DFT results

## RbKSiTe₂S (space group C2/m)
hybrid DFT (HSE06) results
theoretical Eg: 2.5 eV

## Ti4AlSb (space group C2/m), 121Sb Mössbauer spectrum
DFT (r2SCAN) results
isomeric shift of Sb referred to InSb: 2.14 mm/s
Sb quadrupole interaction eQV_zz: -4.79 mm/s
electric field gradient (EFG) Vzz at antimony nuclei: 10.9 ×10²¹ V/m²
η of the EFG at Sb: 0.57

## Cr₂O₃ (space group Pbcn)
r2SCAN+U results
magnetic moment: 0.0 μ_B/atom

## Sr2Au4Zn3Sn (space group P-4m2)
DFT (r2SCAN) results
electric field gradient (EFG) Vzz at strontium nuclei: 1.54 ×10²¹ V/m²
η of the EFG at Sr: 0.59
unsigned quadrupole coupling constant (QCC) of Sr: 11.4 MHz
maximum strontium nuclear quadrupole resonance (NQR) frequency: 1.84 MHz
electric field gradient (EFG) Vzz at tin nuclei: -7.71 ×10²¹ V/m²
η of the EFG at Sn: 0.00

## KLiSnSe₂ (space group C2/m)
r2SCAN+rVV10 shifted to the HSE06 gap results
refractive index n (λ → ∞): 2.41
high-frequency dielectric constant: 5.82
refractive index at a wavelength of 589 nm: 2.71
long-wavelength birefringence: 0.310
birefringence Δn at 589 nm: 0.480
threshold energy for direct absorption of 1 per micrometer: 2.00 eV

## CsAgCaCl₄ (space group P2₁/m)
hybrid DFT (HSE06) results
theoretical Eg (direct): 5.02 eV
bandgap calculated with spin–orbit coupling (SOC): 4.94 eV

## Rb₄SiTe₄ (space group P4₂/nmc)
r2SCAN+rVV10 results
electron band mass: 0.95 m0

## Sc2PS (space group R-3m)
DFT (r2SCAN) results
absorption cross section per unit volume of a small sphere in water from 400 to 700 nm: 13 μm²/μm³
absorption cross section per unit volume of a small sphere in water from 700 to 1350 nm: 21 μm²/μm³

## Tl₃Mn₂CrSe₆ (space group C2/m)
DFT (r2SCAN) results
DOS-weighted average of E − EF over occupied Cr 3d states: -2.34 eV
occupation n_4p per Se atom: 4.7
DOS-weighted average of E − EF over occupied Se 4p states: -2.94 eV

## BaSrMgSbAs (space group Cmc2₁)
r2SCAN+rVV10 results
volume per atom: 33 Å³ per atom

## α-MgPd₃
DFT (r2SCAN) results
absorption cross section per unit volume of a small sphere in water from 400 to 700 nm: 17 μm²/μm³
absorption cross section per unit volume of a small sphere in water from 700 to 1350 nm: 4.4 μm²/μm³

## Mg₅RhCu (space group Cmcm)
DFT (r2SCAN) results
nearest-neighbour Mg–Cu distance: 2.66 Å
nearest-neighbour Mg–Rh distance: 2.67 Å

## La₄AgN (space group Pmmn)
DFT (r2SCAN) results
occupation n_5d per La atom: 2.0
DOS-weighted average of E − EF over occupied La 5d states: -1.30 eV
occupation n_4f per La atom: 0.1
DOS-weighted average of E − EF over occupied La 4f states: -1.90 eV
occupation n_4d per Ag atom: 9.7
DOS-weighted average of E − EF over occupied Ag 4d states: -5.03 eV

## Au₅Zn₆ (space group Immm)
DFT (r2SCAN) results
average volume of gold atoms by Bader partitioning: 20.6 Å^3
average volume of zinc atoms by Bader partitioning: 12.6 Å^3

## CeClF2 (space group Cmcm)
r2SCAN+U results
b-axis electron effective mass: 10 m0
me*[100]: 25 m0

## Sr2ScRuO6 (space group C2/m)
DFT (r2SCAN) results
magnetic moment: 0.0 μ_B/atom